Calculated properties

PBEsol gives an antimony substitutional on sulfur (Sb_S) in IrCsS2 (space group P63/mmc) (1/16 substitution) (remark: doubtful: the moment doesn't fit the electron count, so bands are partly filled on this k-mesh) a computed widest DOS gap near the Fermi level EF of 0.883 eV and a computed HOMO-LUMO gap of 0.000 eV.
r²SCANh gives Ba substituting for Sr in SrSeO4 (space group P21/c) (1 in 4) a computed widest DOS gap near the Fermi level EF of 5.750 eV and a computed HOMO-LUMO gap of 5.750 eV.
LDA gives the neutral selenium vacancy (V_Se) (site 1 of 2) in ordered In0.25Ga0.75Te0.5Se0.5 (space group R3m) (32-atom simulation cell) a computed widest DOS gap near the Fermi level EF of 0.227 eV and a computed HOMO-LUMO gap of 0.227 eV.
HSE06 predicts that the neutral magnesium vacancy (V_Mg) in MgB2C2 (space group Pnnm) (60-atom simulation cell) has a computed widest DOS gap near the Fermi level EF of 1.926 eV and a computed HOMO-LUMO gap of 0.000 eV.